DFT results

At the LAK level, InB3NP3 (Pm) (at 12 gigapascals) shows a mean density of states in a window of roughly ±0.2 eV centred on E_F of 0.213 states/eV per atom.

According to r2SCAN meta-GGA, NbRh4Al intermetallic (F-43m) (lattice parameters set to NbCo4Al values) has a mean density of states in a window of roughly ±0.2 eV centred on E_F of 0.658 states/eV per atom, a Hill shear modulus of 182.0 GPa, a polycrystalline Young's modulus (Hill) of 498.5 GPa, an elastic tensor component C11 of 834.6 GPa, an elastic tensor component C12 of 536.4 GPa and an elastic tensor component C44 of 208.0 GPa.

According to optB88-vdW, the gallium bismuth selenide Ga2Bi2Se5 (P-3m1) has a mean density of states in a window of roughly ±0.2 eV centred on E_F of 0.203 states/eV per atom.

At the r2SCAN meta-GGA level, the palladium sulfide Pd3S (Cmcm) (under biaxial strain of +2% in the (010) plane) shows a mean density of states in a window of roughly ±0.2 eV centred on E_F of 0.388 states/eV per atom, a total energy per atom referenced to zero strain of 6.186 meV/atom and a mean in-plane stress (negative in compression) of 2.990 GPa.

At the DFT-LDA level, HfZr2C2 (P3m1) shows a mean density of states in a window of roughly ±0.2 eV centred on E_F of 0.258 states/eV per atom.

According to mTASK, W6PtNi intermetallic (P4/mmm) has a mean density of states in a window of roughly ±0.2 eV centred on E_F of 0.669 states/eV per atom.

At the rMS-RPBEl level, the barium hafnium bismuth oxide Ba2HfBiO6 (R-3) shows a mean density of states in a window of roughly ±0.2 eV centred on E_F of 0.242 states/eV per atom.

At the TM level, RuCo4Ni5 intermetallic (P3m1) shows a mean density of states in a window of roughly ±0.2 eV centred on E_F of 1.244 states/eV per atom, a near-E_F spin polarization of -61.47 % and a highest spin moment of any atom of 1.762 μB.

At the mBEEF level, TeO2Br2 (P4/mmm) shows a mean density of states in a window of roughly ±0.2 eV centred on E_F of 0.591 states/eV per atom.

At the HSE06+D3(BJ) level, Hf3S2Se2Te2 (P3m1) (+1.8% shear strain between [1-100] and [0001]) shows a mean density of states in a window of roughly ±0.2 eV centred on E_F of 0.084 states/eV per atom.

At the r²SCAN+D3(BJ) level, the hafnium hydride HfH4 (C2/c) (at 2 gigapascals) shows a mean density of states in a window of roughly ±0.2 eV centred on E_F of 0.046 states/eV per atom.

At the DFT (PBEsol) level, Ti2TaSn intermetallic (P42/mmc) (under biaxial strain of -2% in the (001) plane) shows a mean density of states in a window of roughly ±0.2 eV centred on E_F of 1.608 states/eV per atom, a total energy per atom referenced to zero strain of 13.05 meV/atom and a mean in-plane stress (negative in compression) of -6.115 GPa.

According to r2SCAN meta-GGA, the tungsten antimonide WSb2 (I4/mcm) has a mean density of states in a window of roughly ±0.2 eV centred on E_F of 0.623 states/eV per atom and a total energy with respect to the Pnnm structure of -24.41 meV/atom.

At the HSE06 hybrid DFT level, the nickel telluride NiTe2 (R-3m) shows a mean density of states in a window of roughly ±0.2 eV centred on E_F of 0.436 states/eV per atom and an average electron speed at the Fermi level of 5.504 10⁵ m/s.

According to LAK, the lanthanum iridium arsenide LaIrAs (I41md) (remark: doubtful: the average over energy may be far from the value at the Fermi level itself, and can even change the other way) has a mean density of states in a window of roughly ±0.2 eV centred on E_F of 0.520 states/eV per atom.

According to DFT (PBEsol), Ba2PtCuAl4 (Amm2) has a mean density of states in a window of roughly ±0.2 eV centred on E_F of 0.533 states/eV per atom, a Hill shear modulus of 30.22 GPa, a polycrystalline Young's modulus (Hill) of 76.52 GPa, a Poisson's ratio (Voigt–Reuss–Hill average) of 0.266, a longitudinal sound velocity v_l (polycrystalline) of 4.068 km s⁻¹ and a transverse acoustic velocity v_T in polycrystalline form of 2.297 km s⁻¹.

At the r2SCAN meta-GGA level, ordered NiSi0.25Ge0.75 (Pm) (under biaxial strain of +1.5% in the (010) plane) shows a mean density of states in a window of roughly ±0.2 eV centred on E_F of 0.281 states/eV per atom and a mean in-plane stress (negative in compression) of 2.551 GPa.

At the DFT-LDA level, Hf5Ir4Co (P4/mmm) (remark: not the ground state) shows a mean density of states in a window of roughly ±0.2 eV centred on E_F of 0.858 states/eV per atom and a highest spin moment of any atom of 0.000 μB.

At the DFT (PBEsol) level, TiPtAl2 intermetallic (P4/mmm) shows a mean density of states in a window of roughly ±0.2 eV centred on E_F of 0.373 states/eV per atom and an average electron speed at the Fermi level of 3.964 10⁵ m/s.

According to MVS, CrIr3 (P63/mmc) has a mean density of states in a window of roughly ±0.2 eV centred on E_F of 0.752 states/eV per atom, a near-E_F spin polarization of 24.63 % and a highest spin moment of any atom of 2.252 μB.

According to r2SCAN meta-GGA, the potassium ruthenium oxide KRuO3 (R-3) (under biaxial strain of +4.5% in the (0001) plane, other dimensions fixed) (remark: doubtful: the average over energy may be far from the value at the Fermi level itself, and can even change the other way) has a mean density of states in a window of roughly ±0.2 eV centred on E_F of 0.554 states/eV per atom.

According to HSE06 hybrid DFT, PdRu (P-3m1) has a mean density of states in a window of roughly ±0.2 eV centred on E_F of 0.939 states/eV per atom.

At the r2SCAN meta-GGA level, RbSiO (I4/mmm) shows a mean density of states in a window of roughly ±0.2 eV centred on E_F of 0.196 states/eV per atom.

According to r²SCAN+D3(BJ), WPtS2Se2 (Cm) has a mean density of states in a window of roughly ±0.2 eV centred on E_F of 0.483 states/eV per atom.

According to r2SCAN meta-GGA, Mo2Ru3Co3 (Amm2) has a mean density of states in a window of roughly ±0.2 eV centred on E_F of 0.772 states/eV per atom.

At the rev-vdW-DF2 level, the platinum molybdenum telluride PtMoTe4 (C2/m) shows a mean density of states in a window of roughly ±0.2 eV centred on E_F of 0.499 states/eV per atom.

According to r²SCAN+rVV10, Fe7Pd intermetallic (I4/mmm) has a mean density of states in a window of roughly ±0.2 eV centred on E_F of 0.412 states/eV per atom, a near-E_F spin polarization of -38.61 % and a highest spin moment of any atom of 2.981 μB.

At the DFT (PBEsol) level, Zr2Co2Ag (Immm) (on the lattice of Zr2Co2Cu) shows a mean density of states in a window of roughly ±0.2 eV centred on E_F of 0.859 states/eV per atom.

At the DFT (PBEsol) level, the uranium cobalt silicide UCo5Si3 (P4/mmm) (under biaxial strain of +2.25% in the (001) plane) shows a mean density of states in a window of roughly ±0.2 eV centred on E_F of 1.494 states/eV per atom, a near-E_F spin polarization of 31.91 %, a highest spin moment of any atom of 1.335 μB, a total energy per atom referenced to zero strain of -0.452 meV/atom and a mean in-plane stress (negative in compression) of 5.096 GPa.

According to HSEsol, TaZn7 (Fm-3m) has a mean density of states in a window of roughly ±0.2 eV centred on E_F of 0.178 states/eV per atom.

According to DFT-LDA, the lead tin zinc selenide PbSnZnSe3 (I4mm) has a mean density of states in a window of roughly ±0.2 eV centred on E_F of 0.125 states/eV per atom.

At the WC level, Sc2Ru3Co (R-3m) shows a mean density of states in a window of roughly ±0.2 eV centred on E_F of 0.912 states/eV per atom, a near-E_F spin polarization of -23.40 % and a highest spin moment of any atom of 0.610 μB.